Calculated properties

| Formula | Space group | Case | Method | Remark | Result |
|---|---|---|---|---|---|
| Ti3GaN2 | P63/mmc | - | TM | - | near-Fermi-level density of states (DOS, window half-width ≈ 0.4 eV) 0.481 states/eV per atom |
| Ca₂CdSr | P4mm | - | HSEsol | doubtful | mean magnitude of the group velocity on the Fermi surface 4.463 10⁵ m/s |
| Sc₂Se₃ | R-3 | - | PET-OMAD-S (machine-learned potential) | without LO-TO splitting | highest-frequency Γ mode without LO–TO splitting 310 1/cm |
| Al3InSb4 | P-43m | - | PET-MAD-S 1.6+D3(BJ) (machine-learned potential) | - | atomic volume 30.3 Å3/atom |
| AcBrMgSn | R-3m | - | vdW-DF2 | - | hole effective mass (harmonic mean over directions) 0.394 m_0 |
| N₂TeZr₂ | P6₃/mmc | at 10 GPa | r2SCAN-L | - | atomic volume 15.7 Å3/atom |
| K3Ta2BiO9 | P-3m1 | - | WC | - | lowest optical phonon frequency at Γ (imaginary shown as negative) 110.8 1/cm |
| Cu₂Ir₂Pt | C2/m | - | PET-OMat-S (machine-learned potential) | - | Voigt–Reuss–Hill shear modulus 100.2 GPa; aggregate Young's modulus Y (VRH) 261.9 GPa; Poisson's ratio νH in the Hill approximation 0.307; speed of sound (longitudinal, polycrystalline) 4.610 km s⁻¹; polycrystalline shear wave velocity 2.433 km s⁻¹; elastic-constant Debye temperature TD 337.1 K |